DFT results

product complex of the gas-phase ligand exchange Sn(N(CH3)2)4 + BH3 → SnH(N(CH3)2)3 + BH2N(CH3)2, S = 0; ωB97X-D3(BJ); Sn–N distance (bond broken in the reaction) 2.35 Å; MBO of the Sn–N bond that breaks in the reaction 0.38; B–H distance (bond broken in the reaction) 3.47 Å; MBO of the B–H bond that breaks in the reaction 0.00; Sn–H separation for the bond created by the reaction 1.71 Å; Mayer bond order of the new Sn–H bond made by the reaction 0.95
Sn(NH2)Cl3 + NH3 → Sn(NH2)2Cl2 + HCl (gas-phase protonolysis); ωB97X-D3(BJ); d(Sn–N) of the new bond in the first product 1.99 Å; Sn-N Mayer BO (bond formed, product 1) 1.08; Hirshfeld partial charge on the Sn atom of the first product 0.63 e; length of the newly formed H–Cl bond in the second product 1.28 Å; second-product Mayer bond order for the newly created H–Cl bond 0.99